DFT results

With r2SCAN+rVV10//rev-vdW-DF2, we obtain for adsorbed TiF<sub>3</sub> on the Al-terminated γ-TiAl(110) surface (remark: the same calculation in rev-vdW-DF2 missed its lab check on binding energies; the energy of spin polarization is rev-vdW-DF2's; the slab's lower magnetic state isn't used) a free energy of adsorption with harmonic vibrational contributions at 200 °C and 10 Pa of -1.43 eV, a free energy of adsorption with harmonic vibrational contributions at 300 °C and 10 Pa of -1.15 eV and a free energy of adsorption with harmonic vibrational contributions at 400 °C and 10 Pa of -0.87 eV.
With rev-vdW-DF2, we obtain for adsorbed HBr on silicon-terminated MoSi<sub>2</sub>(10-11) (hexagonal polymorph) (remark: this method missed its lab check on binding energies) a free energy of adsorption with harmonic vibrational contributions at 200 °C and 10 Pa of 0.71 eV, a free energy of adsorption with harmonic vibrational contributions at 300 °C and 10 Pa of 0.91 eV and a free energy of adsorption with harmonic vibrational contributions at 400 °C and 10 Pa of 1.11 eV.
Calculations on HCOOH* on Ni(111) with rev-vdW-DF2 (remark: this method missed its lab check on binding energies) yield a free energy of adsorption with harmonic vibrational contributions at 200 °C and 10 Pa of 0.53 eV, a free energy of adsorption with harmonic vibrational contributions at 300 °C and 10 Pa of 0.77 eV and a free energy of adsorption with harmonic vibrational contributions at 400 °C and 10 Pa of 1.01 eV.
Calculations on AlF<sub>3</sub>* on Rh(211) with r2SCAN+rVV10//rev-vdW-DF2 (remark: the same calculation in rev-vdW-DF2 missed its lab check on binding energies; the slab's lower magnetic state isn't used) yield a free energy of adsorption with harmonic vibrational contributions at 200 °C and 10 Pa of -1.04 eV, a free energy of adsorption with harmonic vibrational contributions at 300 °C and 10 Pa of -0.80 eV and a free energy of adsorption with harmonic vibrational contributions at 400 °C and 10 Pa of -0.57 eV.
With r2SCAN+rVV10//rev-vdW-DF2, we obtain for adsorbed SiCl<sub>3</sub>OC(CH<sub>3</sub>)(CHC(CH<sub>3</sub>)(O)) on CoSi(100) with Co/Si termination (remark: the same calculation in rev-vdW-DF2 missed its lab check on binding energies; a lower, chelated state may have been missed; the slab's lower magnetic state isn't used) a free energy of adsorption with harmonic vibrational contributions at 200 °C and 10 Pa of -0.91 eV, a free energy of adsorption with harmonic vibrational contributions at 300 °C and 10 Pa of -0.59 eV and a free energy of adsorption with harmonic vibrational contributions at 400 °C and 10 Pa of -0.27 eV.
Calculations on Al(C<sub>2</sub>H<sub>5</sub>)<sub>2</sub>F* on Al/Rh-terminated RhAl(110) with rev-vdW-DF2 (remark: this method missed its lab check on binding energies) yield a free energy of adsorption with harmonic vibrational contributions at 200 °C and 10 Pa of -0.41 eV, a free energy of adsorption with harmonic vibrational contributions at 300 °C and 10 Pa of -0.11 eV and a free energy of adsorption with harmonic vibrational contributions at 400 °C and 10 Pa of 0.19 eV.
Calculations on cyclo[CH(CH2CH3)CH2CH2CH2CH2] adsorbed on Al/Co-terminated CoAl(110) with optB88-vdW//rev-vdW-DF2 (remark: the same calculation in rev-vdW-DF2 missed its lab check on binding energies) yield a free energy of adsorption with harmonic vibrational contributions at 200 °C and 10 Pa of 0.44 eV, a free energy of adsorption with harmonic vibrational contributions at 300 °C and 10 Pa of 0.71 eV and a free energy of adsorption with harmonic vibrational contributions at 400 °C and 10 Pa of 0.97 eV.
With RPBE//rev-vdW-DF2, we obtain for CO* on Ru(10-15) (remark: the same calculation in rev-vdW-DF2 missed its lab check on binding energies) a free energy of adsorption with harmonic vibrational contributions at 200 °C and 10 Pa of -0.21 eV, a free energy of adsorption with harmonic vibrational contributions at 300 °C and 10 Pa of 0.04 eV and a free energy of adsorption with harmonic vibrational contributions at 400 °C and 10 Pa of 0.29 eV.
With rev-vdW-DF2, we obtain for atomic F adsorbed on Cu(111) (remark: this method missed its lab check on binding energies) a free energy of adsorption with harmonic vibrational contributions at 200 °C and 10 Pa of -3.07 eV, a free energy of adsorption with harmonic vibrational contributions at 300 °C and 10 Pa of -2.86 eV and a free energy of adsorption with harmonic vibrational contributions at 400 °C and 10 Pa of -2.66 eV.
With optB88-vdW//rev-vdW-DF2, we obtain for NO adsorbed on Si-terminated NbSi2(10-12) (remark: the same calculation in rev-vdW-DF2 missed its lab check on binding energies; the surface itself rearranges; some starts fell apart, so it may be short-lived) a free energy of adsorption with harmonic vibrational contributions at 200 °C and 10 Pa of -1.62 eV, a free energy of adsorption with harmonic vibrational contributions at 300 °C and 10 Pa of -1.36 eV and a free energy of adsorption with harmonic vibrational contributions at 400 °C and 10 Pa of -1.11 eV.
Calculations on MoCl5 adsorbed on Mo(321) with r2SCAN+rVV10//rev-vdW-DF2 (remark: the same calculation in rev-vdW-DF2 missed its lab check on binding energies; some starts fell apart, so it may be short-lived) yield a free energy of adsorption with harmonic vibrational contributions at 200 °C and 10 Pa of -6.18 eV, a free energy of adsorption with harmonic vibrational contributions at 300 °C and 10 Pa of -5.90 eV and a free energy of adsorption with harmonic vibrational contributions at 400 °C and 10 Pa of -5.61 eV.
Calculations on SiBr<sub>3</sub>I adsorbate on Mo<sub>3</sub>Si(110), Si-terminated with rev-vdW-DF2 (remark: this method missed its lab check on binding energies) yield a free energy of adsorption with harmonic vibrational contributions at 200 °C and 10 Pa of 0.42 eV, a free energy of adsorption with harmonic vibrational contributions at 300 °C and 10 Pa of 0.68 eV and a free energy of adsorption with harmonic vibrational contributions at 400 °C and 10 Pa of 0.94 eV.
Calculations on RhCl(CO)<sub>2</sub> adsorbed on Si-terminated MnP-type RhSi(011) (axes b < a < c) with rev-vdW-DF2 (remark: this method missed its lab check on binding energies) yield a free energy of adsorption with harmonic vibrational contributions at 200 °C and 10 Pa of -2.09 eV, a free energy of adsorption with harmonic vibrational contributions at 300 °C and 10 Pa of -1.80 eV and a free energy of adsorption with harmonic vibrational contributions at 400 °C and 10 Pa of -1.52 eV.
Calculations on Si-terminated IrSi(011) slab (axes b < a < c) carrying adsorbed IrCl3 with r2SCAN+rVV10//rev-vdW-DF2 (remark: the same calculation in rev-vdW-DF2 missed its lab check on binding energies; a bond is so stretched that an adsorbate may be little more than its pieces; some starts fell apart, so it may be short-lived) yield a free energy of adsorption with harmonic vibrational contributions at 200 °C and 10 Pa of -3.55 eV, a free energy of adsorption with harmonic vibrational contributions at 300 °C and 10 Pa of -3.27 eV and a free energy of adsorption with harmonic vibrational contributions at 400 °C and 10 Pa of -2.99 eV.
Calculations on the HfBr<sub>4</sub> adsorbate on the Si termination of HfSi(210) (axis convention b < c < a) with RPBE//rev-vdW-DF2 (remark: the same calculation in rev-vdW-DF2 missed its lab check on binding energies) yield a free energy of adsorption with harmonic vibrational contributions at 200 °C and 10 Pa of 0.29 eV, a free energy of adsorption with harmonic vibrational contributions at 300 °C and 10 Pa of 0.57 eV and a free energy of adsorption with harmonic vibrational contributions at 400 °C and 10 Pa of 0.85 eV.
With r2SCAN+rVV10//rev-vdW-DF2, we obtain for C6H6 adsorbed on Si-terminated Mo5Si3(110) (remark: the same calculation in rev-vdW-DF2 missed its lab check on binding energies) a free energy of adsorption with harmonic vibrational contributions at 200 °C and 10 Pa of 0.65 eV, a free energy of adsorption with harmonic vibrational contributions at 300 °C and 10 Pa of 0.92 eV and a free energy of adsorption with harmonic vibrational contributions at 400 °C and 10 Pa of 1.19 eV.
With r2SCAN+rVV10//rev-vdW-DF2, we obtain for the cyclo-CH<sub>2</sub>CH<sub>2</sub>CH<sub>2</sub>CHCH adsorption structure on IrAl(110) with Al/Ir surface termination (remark: the same calculation in rev-vdW-DF2 missed its lab check on binding energies) a free energy of adsorption with harmonic vibrational contributions at 200 °C and 10 Pa of -0.29 eV, a free energy of adsorption with harmonic vibrational contributions at 300 °C and 10 Pa of -0.01 eV and a free energy of adsorption with harmonic vibrational contributions at 400 °C and 10 Pa of 0.26 eV.
Calculations on Al(acac)(CH<sub>3</sub>)<sub>2</sub> on the Co(0001) surface (acac: acetylacetonate) with r2SCAN+rVV10//rev-vdW-DF2 (remark: the same calculation in rev-vdW-DF2 missed its lab check on binding energies) yield a free energy of adsorption with harmonic vibrational contributions at 200 °C and 10 Pa of 0.02 eV, a free energy of adsorption with harmonic vibrational contributions at 300 °C and 10 Pa of 0.35 eV and a free energy of adsorption with harmonic vibrational contributions at 400 °C and 10 Pa of 0.68 eV.
With r2SCAN+rVV10//rev-vdW-DF2, we obtain for C6H6 adsorbed on Ir(211) (remark: the same calculation in rev-vdW-DF2 missed its lab check on binding energies) a free energy of adsorption with harmonic vibrational contributions at 200 °C and 10 Pa of -1.82 eV, a free energy of adsorption with harmonic vibrational contributions at 300 °C and 10 Pa of -1.55 eV and a free energy of adsorption with harmonic vibrational contributions at 400 °C and 10 Pa of -1.28 eV.
With r2SCAN+rVV10//rev-vdW-DF2, we obtain for adsorbed cyclo[C(CHCH<sub>3</sub>)CHCHCHCH] on the Ni-terminated δ-Ni<sub>2</sub>Si(100) surface (axes b < a < c) (remark: the same calculation in rev-vdW-DF2 missed its lab check on binding energies) a free energy of adsorption with harmonic vibrational contributions at 200 °C and 10 Pa of -1.58 eV, a free energy of adsorption with harmonic vibrational contributions at 300 °C and 10 Pa of -1.29 eV and a free energy of adsorption with harmonic vibrational contributions at 400 °C and 10 Pa of -1.00 eV.
Calculations on atomic I on the mixed Hf/N-terminated HfN(100) surface with rev-vdW-DF2 (remark: this method missed its lab check on binding energies; the program warned about an electronic state) yield a free energy of adsorption with harmonic vibrational contributions at 200 °C and 10 Pa of -2.74 eV, a free energy of adsorption with harmonic vibrational contributions at 300 °C and 10 Pa of -2.54 eV and a free energy of adsorption with harmonic vibrational contributions at 400 °C and 10 Pa of -2.33 eV.
Calculations on Al(iPr-amd)Cl<sub>2</sub> on the Al/Ni-terminated NiAl(110) surface (iPr-amd: N,N'-diisopropylacetamidinate) with rev-vdW-DF2 (remark: this method missed its lab check on binding energies) yield a free energy of adsorption with harmonic vibrational contributions at 200 °C and 10 Pa of 0.43 eV, a free energy of adsorption with harmonic vibrational contributions at 300 °C and 10 Pa of 0.75 eV and a free energy of adsorption with harmonic vibrational contributions at 400 °C and 10 Pa of 1.08 eV.
Calculations on the MoOCl<sub>3</sub> adsorbate on the mixed molybdenum/nitrogen termination of beta-Mo<sub>2</sub>N(001) with r2SCAN+rVV10//rev-vdW-DF2 (remark: the same calculation in rev-vdW-DF2 missed its lab check on binding energies) yield a free energy of adsorption with harmonic vibrational contributions at 200 °C and 10 Pa of -4.47 eV, a free energy of adsorption with harmonic vibrational contributions at 300 °C and 10 Pa of -4.14 eV and a free energy of adsorption with harmonic vibrational contributions at 400 °C and 10 Pa of -3.82 eV.
With r2SCAN+rVV10//rev-vdW-DF2, we obtain for H<sub>2</sub>O adsorbate on CoSi<sub>2</sub>(111), Si-terminated (remark: the same calculation in rev-vdW-DF2 missed its lab check on binding energies) a free energy of adsorption with harmonic vibrational contributions at 200 °C and 10 Pa of 0.61 eV, a free energy of adsorption with harmonic vibrational contributions at 300 °C and 10 Pa of 0.82 eV and a free energy of adsorption with harmonic vibrational contributions at 400 °C and 10 Pa of 1.03 eV.